Co₂LiIO₆ (space group R3), +1.5% biaxial strain in (101̄0), no Poisson relaxation
functional: r²SCAN
remark: doubtful: two programs disagree under PBEsol
strain energy E_s: 3.903 meV/atom

Al₃InN₄ (space group Pm)
functional: PBEsol
shortest Al–neighbor distance in the first coordination shell: 1.842 Å
longest Al bond length in the first coordination shell: 1.953 Å

TaRuAgAl (space group F-43m)
functional: r²SCAN
density of states within about 0.2 eV of the Fermi energy: 0.894 states/eV per atom
mean Fermi velocity ⟨v_F⟩: 2.684 10⁵ m/s

Ni3AgCu2Al2 (space group R3m), on the lattice of Ni3AgCu2Sn2
functional: r²SCAN
mean distance to the closest neighbouring atom: 2.497 Å
mean bond length between the Al site and its 14 nearest neighbours: 2.804 Å

FeV₃TiZr (space group R3m)
functional: HSE06
average volume per atom: 14.7 A^3/atom

Co₉B₂Ge₄ (space group I4̄2m), uniaxial [001] strain of +1.5%
functional: PBEsol+DMFT
maximum PM-phase persistent d-shell moment: 0.274 μ_B
maximum short-time (τ = 0) d-shell moment: 1.425 μ_B
quasiparticle mass renormalisation: 1.551

Cd5BeS5Se (space group Cm)
functional: PBEsol
directional harmonic mean hole mass ⟨1/m_h*⟩⁻¹: 0.373 m0

AuPtTaMg (space group I4̄m2)
functional: r²SCAN
density of states within about 0.4 eV of the Fermi energy: 0.553 states/eV per atom

Y4CoIrPd (space group P2/m)
functional: r²SCAN
formation energy: -0.56 eV/atom

α-tungsten(VI) oxide (space group P4/nmm)
functional: GLLB-SC
remark: doubtful
conduction-band effective mass: 0.37 m0
lab value: WO3 (P21/c): electron mass = 0.9 m_e (298 K, approximate value)

Ni₂CoTi₃Si₃ (space group P3m1)
functional: MACE-MPA-0 (machine-learned potential)
average volume per atom: 14.7 A^3/atom

SnMg₂Te₃ (space group P3̄m1)
functional: HSE06
average volume per atom: 28.3 A^3/atom

PtRhFe (space group I4mm)
functional: r²SCAN
remark: not the ground state
magnetization M: 1.50 μB per atom

AlB2-type CrB2 (space group P6/mmm), +3% biaxial strain in the (0001) plane
functional: LDA
remark: without LO-TO splitting
highest Γ-point phonon frequency: 842 1/cm

Nb₅Li₂K₃O₁₅ (space group P4/mbm), +3% biaxial strain in (110), no Poisson relaxation
functional: HSE06
theoretical band gap: 2.89 eV
lab value: unstrained Nb5Li2K3O15 (P4bm): band gap = 3.2 eV (298 K)

As₃Cl₁₄Br (space group I4/m)
functional: r²SCAN+rVV10
theoretical minimum direct band gap: 1.252 eV